Within r2SCAN+U, triclinic Al2NiO4 (space group No. 1) is found to have a total magnetic moment per atom of 0.0 μB/atom.
Within r²SCAN, tetragonal InLiSe2 (space group No. 141) is found to have a total magnetic moment per atom of 0.0 μB/atom.
Si3C3H4 (space group Imm2) was studied in r²SCAN, where its total magnetic moment per atom equals 0.0 μB/atom.
Within r²SCAN, orthorhombic AsCdP (space group No. 24) is found to have a total magnetic moment per atom of 0.0 μB/atom.
tetragonal Ba3O4 (space group No. 129) was studied in r²SCAN, where its total magnetic moment per atom equals 0.0 μB/atom.
Within r²SCAN, tetragonal Fe7Ga (space group No. 139) is found to have a total magnetic moment per atom of 2.2 μB/atom.
Within r²SCAN, BaCaSiO4 (space group P3m1) is found to have a total magnetic moment per atom of 0.0 μB/atom.
trigonal BiHfO6Ta (space group No. 149) was studied in r²SCAN, where its total magnetic moment per atom equals 0.0 μB/atom.